At the HSE06 level, the indium vacancy in bixbyite In2O3 (Ia-3, cubic) (charge -2, spin 1/2, on the In site with 6 O at a mean 2.19 Å, about C1 symmetry, nucleus: In with 6 O at 2.13 to 2.23 Å, 4.71 Å from the atom with the most spin) (remark: this charge is never the stable one; the isotropic part lacks core polarization) shows an isotropic part of the ¹¹⁵In hyperfine interaction of -19.5 MHz and a b(¹¹⁵In) (A∥ = a + 2b) of 0.99 MHz.